First-principles data

When Cd2Ag3 (P-3m1, #164) is calculated with r²SCAN, the formation energy per atom is -0.01 eV per atom.
When MoNaKO4 (Pnma, #62) is calculated with r²SCAN, the density is 2.89 g/cm3, the energy above the convex hull of competing phases is 27 meV/atom and the E_coh is 4.94 eV per atom.
When orthorhombic calcium hafnate is calculated with r²SCAN, the density is 6.97 g/cm3, the energy above the convex hull of competing phases is -38 meV/atom and the E_coh is 7.05 eV per atom.
We ran r²SCAN on the m-HfO2(−111) slab with 3 extra F and 3 extra H (model 037287) and found that its E − E_initial is -1.81 eV.